Compound & Symmetry & System & Theory & Remark & Result \\
\hline
TaVO5 & Pnma & Cr substituting for V, 1 in 4 & DFT-r2SCAN & - & net spin magnetization integrated over the cell 1 μ_B; maximum spin magnetic moment on a single atom 0.767 μ_B \\
hexagonal Bi1 C2 Ge1 Ti4 & P-6m2 & - & DFT-PBEsol & - & volume per atom 14.3 Å^3/atom \\
CdSnZn2Te4 & I-4 & Sb substituting for Cd, 1 in 4 & r2SCAN+rVV10 & doubtful & net spin magnetization integrated over the cell 0.500 μ_B; maximum spin magnetic moment on a single atom 0.167 μ_B \\
YHfP2 & - & (11-20) film, about 8 Å thick (on the ordered crystal's own axes), with Dy for the outermost Y & DFT-PBEsol & - & electronic DOS in a window of about ±0.2 eV centered on the Fermi energy 1.184 states/eV per atom; DOS spin polarization near EF -70.92 %; maximum spin magnetic moment on a single atom 4.539 μ_B \\
orthorhombic O3 Rb1 V1(010) surface & Pbcm & 22.6 Å slab & DFT-PBEsol & - & ionization energy 6.21 eV \\
monoclinic As1 Ga2 In1 Sb2(010) surface & Cm & 4.3 Å slab & DFT-PBEsol & - & calculated energy band gap 1.10 eV \\
hexagonal Al1 Mg1 Zr1(10-10) surface & P-62m & 6.8 Å slab & r2SCAN+rVV10 & - & electron work function 3.93 eV \\
TaNbS4 & P2/m & - & HSE06+D3(BJ) & - & electronic DOS in a window of about ±0.4 eV centered on the Fermi energy 0.420 states/eV per atom \\
orthorhombic Al2 Ga3 In2 Sb7 & Imm2 & neutral point defect V_Ga (site 1 of 3), pure-element reservoirs, 28-atom supercell & DFT (LDA) & doubtful & ΔEf 2.03 eV \\
Pt7ZnSi2 & I4/mmm & Ni substituting for Pt (11-fold site), 1 in 21 & DFT-r2SCAN & - & substitution energy 0.43 eV \\
GaBiTe2 & R-3m & - & DFT-r2SCAN & - & formation energy -0.20 eV/atom \\
Sc3N2 & P-3m1 & - & DFT (LDA) & - & electronic DOS in a window of about ±0.4 eV centered on the Fermi energy 0.378 states/eV per atom \\
AuCu5Sn3Bi3 & P3m1 & - & HSEsol & - & electronic DOS in a window of about ±0.4 eV centered on the Fermi energy 0.339 states/eV per atom \\
Ag1 Au1 Sc1 Y1 & - & film, in (110) orientation,, with a thickness of about 10 Å & DFT-HSE06 & - & calculated energy band gap 0.00 eV \\
Au1 Ga1 Zn2 & - & film, in (110) orientation,, with a thickness of about 7 Å & rMS-RPBEl & doubtful & electron work function 4.31 eV \\
monoclinic Ag1 O4 Ru1 & C2/c & neutral point defect V_Ru, periodic cell with 24 atoms & DFT-r2SCAN & doubtful: the average over energy may be far from the value at the Fermi level itself, and can even change the other way & electronic DOS in a window of about ±0.4 eV centered on the Fermi energy 0.513 states/eV per atom \\
cubic Fe2 Ir1 Ti1 & F-43m & neutral point defect V_Ti, pure-element reservoirs, 32-atom supercell & DFT-PBEsol & - & ΔEf 3.79 eV \\
monoclinic As6 Ga7 Sb1 & Cm & - & SCAN0 & - & calculated widest band gap in the vicinity of the Fermi level 1.161 eV; calculated gap between the highest occupied and lowest unoccupied levels 1.161 eV \\
tetragonal Mg1 O4 S1(100) surface & I-4 & 13.1 Å slab & DFT (LDA) & - & ionization energy 8.40 eV \\
trigonal Au1 Cu1 In2 Sn4 & P3m1 & neutral point defect V_Sn (next to 3 Au and 3 Cu), pure-element reservoirs, 32-atom supercell & DFT-HSE06 & doubtful: it includes the strain energy of another functional's geometry & ΔEf 1.11 eV \\
tetragonal Ba2 Cu1 O6 Te1 & I4/mmm & - & DFT-PBEsol & - & a-axis lattice constant 5.630 angstrom; lattice parameter c 8.382 angstrom \\
tetragonal In1 Mg7 Sn2(100) surface & I4/mmm & 9.6 Å slab & WC & - & electronic DOS in a window of about ±0.2 eV centered on the Fermi energy 0.320 states/eV per atom \\
monoclinic Cd5 Mg1 S9 Se3 Zn6 & Cm & close dopant pair & r2SCAN+D3(BJ)-ATM & - & defect–defect interaction energy (negative if attractive) 0.019 eV \\
trigonal Al1 Cl1 Hg1 S1(11-20) surface & P3m1 & 9.1 Å slab & DFT-r2SCAN & - & surface energy 0.25 J m-2 \\